First-principles data

compound, case, functional, remark, shortest bond length Ni-Si [Å], longest bond length Ni-Si [Å], bond length Ni-C (to the adsorbate) [Å], bond length Ni-Ni (to the adsorbate) [Å]
clean NiSi(010) slab (Miller indices referred to the Pnma cell with b shortest), "surface Ni atom (bonded to 5 Si, and to C and Ni of the adsorbate; 0.3 Å above the adsorbate-free surface's top heavy atom) beside intact adsorbed Ni(CO)4, surface coverage 0.89 nm⁻²", r2SCAN+rVV10, "the thin slab distorts; the surface is metastable, as it has a lower form; partly dissociated, with a bond stretched by over 18%; at best metastable, as a reacted form is lower", 2.34, 2.68, 1.86, 2.52